Calculations on a C atom (bonded to 2 C, and to 2 Ru of the surface) of intact adsorbed 3-hexyne on Ru(0001), with a full layer of H in fcc hollows (coverage 0.99 per nm²) with PBEsol ΔSCF on r²SCAN+rVV10 geometries (remark: not checked against measurements; at best metastable, as a reacted form is lower; a bond of the surface opens) yield a core-level C 1s binding-energy shift (relative to C bonded to 2 C in gaseous hexyne, after adding the adsorbate-free surface's work function) of -0.93 eV.
Calculations on C on N's site next to Si on Al's site in wurtzite AlN in P63mc (charge 0, atom: C with 1 Si at 1.78 Å and 3 Al at 1.93 to 1.95 Å, part of the defect) with r²SCAN ΔSCF (remark: such values missed their lab check) yield a C 1s XPS chemical shift vs. C on the N site (q = -1) of 1.26 eV, an initial-state term of ΔEB(C 1s) (reference: C on the N site, defect charge -1) of 1.19 eV and a C 1s XPS shift due to final-state effects (referenced to carbon substituting for nitrogen in the -1 charge state) of 0.07 eV.
With PBEsol ΔSCF on r²SCAN+rVV10 geometries, we obtain for a C atom (bonded to O and 2 C, and to Si of the surface) of intact adsorbed hexafluoroacetylacetone (enol) on bare NiSi (010) substrate (Pnma axes, b < a, c) (coverage 0.89 × 10¹⁴ cm⁻²) (remark: not checked against measurements; the thin slab distorts; the surface is metastable, as it has a lower form) a core-level C 1s binding-energy shift (relative to C bonded to O and 2 C in gaseous Hhfac, 1.31, 1.36 and 1.52 Å from its heavy neighbours, after adding the adsorbate-free surface's work function) of -2.96 eV.
Calculations on a C atom (bonded to 3 H and Al; one of 2 alike) of intact adsorbed AlMe2Cl on TiN(111) with a complete O monolayer at the would-be N positions and 1/3 ML of H bound to O (coverage 1.08 × 10¹⁴ cm⁻²) with PBEsol ΔSCF on r²SCAN+rVV10 geometries (remark: not checked against measurements; an idealized termination; the hole is probably overscreened in this small cell) yield a C 1s binding energy shift relative to C bonded to 3 H and Al in gas-phase AlMe2Cl, with the work function of the adsorbate-free surface added of -2.63 eV.